ScNbP (010) [Pnma] (5.3 Å thick film) was studied in r²SCAN, where its mean NN distance equals 2.601 Å, its z_max − z_min of the slab's atomic positions equals 3.626 Å and its shortest nearest-neighbor distance equals 2.523 Å. The (001) surface of Ba3SiO [Pnma] (14.8 Å film) was studied in HSE, where its mean NN distance equals 2.775 Å, its z_max − z_min of the slab's atomic positions equals 14.03 Å and its shortest nearest-neighbor distance equals 2.496 Å. Within GGA-PBEsol, SrFeCoSi₂ (100) [I-4m2] (5.9 Å thick film) is found to have a mean NN distance of 2.402 Å, a z_max − z_min of the slab's atomic positions of 4.438 Å and a shortest nearest-neighbor distance of 2.173 Å. ordered Hg₀.₈Zn₀.₂Se₀.₄Te₀.₆ (100) [Imm2] (4.4 Å thick film) was studied in r²SCAN, where its mean NN distance equals 2.620 Å, its z_max − z_min of the slab's atomic positions equals 3.014 Å and its shortest nearest-neighbor distance equals 2.369 Å. BaLaTe₂ (10-10) [R-3m] (4.0 Å thick film) was studied in r²SCAN, where its mean NN distance equals 3.173 Å, its z_max − z_min of the slab's atomic positions equals 3.613 Å and its shortest nearest-neighbor distance equals 2.986 Å. Within r²SCAN, TiIrCoGe (100) [I-4m2] (5.8 Å thick film) is found to have a mean NN distance of 2.399 Å, a z_max − z_min of the slab's atomic positions of 4.321 Å and a shortest nearest-neighbor distance of 2.203 Å. Within r²SCAN, the (101) surface of Zr2Co2Au [P4/mbm] (10.3 Å film) is found to have a mean NN distance of 2.521 Å, a z_max − z_min of the slab's atomic positions of 9.477 Å and a shortest nearest-neighbor distance of 2.373 Å. Ca₃Pt₄Ga₂ (010) [C2/m] (8.5 Å thick film) was studied in r²SCAN, where its mean NN distance equals 2.636 Å, its z_max − z_min of the slab's atomic positions equals 6.495 Å and its shortest nearest-neighbor distance equals 2.449 Å.